First-principles data

- tetragonal intermetallic PdCuIn4 [I422, #97]: DFT (PBEsol) DOS within ~0.4 eV of E_F 0.387 states/eV per atom
- SnCdSTe [Pmmn]: DFT (PBEsol) DOS within ~0.4 eV of E_F 0.206 states/eV per atom
- tetragonal intermetallic Mg2LaPt2 [P4/mmm, #123], Pt_La⁰, 30 atoms per supercell: r2SCAN+D3(BJ)-ATM DOS within ~0.4 eV of E_F 0.433 states/eV per atom
- Ag6SnBi [P4/mmm]: TPSS DOS within ~0.4 eV of E_F 0.283 states/eV per atom
- monoclinic WTa2Ge3Si3 [C2, #5], V_Ta⁰, 27 atoms per supercell: hybrid DFT (HSE06) DOS within ~0.4 eV of E_F 0.233 states/eV per atom
- monoclinic lanthanum yttrium tin nitride (La2YSnN) [P2/m, #10], Sc_Y, site fraction 1/6: DFT (r2SCAN) DOS within ~0.4 eV of E_F 0.711 states/eV per atom
- rhombohedral magnesium manganese indium selenide (MgMnIn4Se8) [R3m, #160], P_Se (next to 4 In), site fraction 1/16: optB88-vdW (remark: not the ground state) DOS within ~0.4 eV of E_F 0.168 states/eV per atom, spin polarization near the Fermi level 78.89 %, net spin magnetization integrated over the cell 8.962 μ_B, largest local spin magnetic moment μ_spin 4.014 μ_B
- tetragonal vanadium silver telluride (V4AgTe8) [I-4m2, #119], neutral vanadium interstitial, 26 atoms per supercell: hybrid DFT (HSE06) DOS within ~0.4 eV of E_F 0.279 states/eV per atom, spin polarization near the Fermi level 14.03 %, net spin magnetization integrated over the cell 17.85 μ_B, largest local spin magnetic moment μ_spin 2.641 μ_B
- Ca2InGaN2 [P4mm], Yb substituting for Ca (site 1 of 2), 1 in 8: optB86b-vdW DOS within ~0.4 eV of E_F 0.110 states/eV per atom
- rhombohedral intermetallic Sr4CaAl9 [R-3m, #166], Ca_Sr⁰ (14-fold site), 28 atoms per supercell: r2SCAN+D3(BJ) DOS within ~0.4 eV of E_F 0.411 states/eV per atom
- NbW3S4Se4 [P-6m2]: r2SCAN+rVV10 DOS within ~0.4 eV of E_F 0.227 states/eV per atom
- Hf7C3 [R-3m], Ta substituting for Hf (site 4 of 4), 1 in 28: DFT (PBEsol) DOS within ~0.4 eV of E_F 0.597 states/eV per atom